orthorhombic MgTiO3 [#63] / HSE06 hybrid DFT / formation enthalpy -3.0 eV/atom; vs measured: MgTiO3 (geikielite, R-3): formation enthalpy = -1572.6 kJ/mol, or -3.2598 eV/atom (298.15 K)
Mg3Cd3S2Te4 [Cm] / r2SCAN meta-GGA / formation enthalpy -0.9 eV/atom
tetragonal MnFeNi4Si2 [#123] / DFT (PBEsol) / formation enthalpy -0.4 eV/atom
tetragonal Fe3Co2Ir2Cu [#123], superlattice with a 2 + 2 repeat / DFT (PBEsol) / formation enthalpy 0.1 eV/atom
hexagonal ordered AlAs0.5P0.5 [#187], superlattice with a 1 + 1 repeat / DFT-LDA / formation enthalpy -0.3 eV/atom
Ni2Pd2Si [Cmm2], 2 + 2 superlattice / WC (remark: doubtful: it includes the strain energy of another functional's geometry) / formation enthalpy -0.3 eV/atom
monoclinic ZrTa2MoS8 [#8] / r2SCAN+D3(BJ) / formation enthalpy -1.3 eV/atom
trigonal Na2SrSeS [#164], superlattice with a 4 + 4 repeat / DFT (PBEsol) / formation enthalpy -1.5 eV/atom
L12 Ni3Sn [Pm-3m] / DFT (PBEsol) / formation enthalpy -0.2 eV/atom; vs measured: Ni3Sn (LT, P63/mmc): formation enthalpy = -93.8 kJ/mol (298 K)
tetragonal La4MgAgPb2 [#123], superlattice with a 1 + 1 repeat / OFR2 (remark: doubtful: it includes the strain energy of another functional's geometry) / formation enthalpy -0.5 eV/atom
tetragonal Nb2S [#129] / HSE06+D3(BJ) / formation enthalpy -0.9 eV/atom
trigonal Ti4SnSb [#164], superlattice with a 2 + 2 repeat / AM05 (remark: doubtful: it includes the strain energy of another functional's geometry) / formation enthalpy -0.4 eV/atom
Ga3AsSb2 [F222] / DFT (PBEsol) / formation enthalpy 0.0 eV/atom
L12 TiPt3 [#221] / RPA@r2SCAN / formation enthalpy -0.9 eV/atom
Hf2InN [R-3m] / RPA@r2SCAN / formation enthalpy -1.0 eV/atom
trigonal CaMgZn2O2S2 [#156], superlattice with a 2 + 2 repeat / SevenNet-0 (machine-learned potential) / formation enthalpy -1.7 eV/atom